Calculated properties

[DFT-HSE06] Ba2CaTeO6 [Fm-3m], Ca on Te's site: (−2/−1) defect level above the top of the valence band = 1.72 eV, (−2/−1) defect level below the bottom of the conduction band = 3.50 eV, (−4/−2) defect level above the top of the valence band = 2.50 eV, (−4/−2) defect level below the bottom of the conduction band = 2.72 eV